Calculated properties

Within r2SCAN+rVV10, C11H15N3O2 (C2/c) is found to have a heat of formation of -0.17 eV/atom.
Within r²SCAN, BaFeCoP2 (I-4m2) is found to have a heat of formation of -0.82 eV/atom.
Within r²SCAN, RhPtBi2 (Pm) is found to have a heat of formation of -0.14 eV/atom.
Within r2SCAN+rVV10, C11H16ClNO2 (P-1) is found to have a heat of formation of -0.29 eV/atom.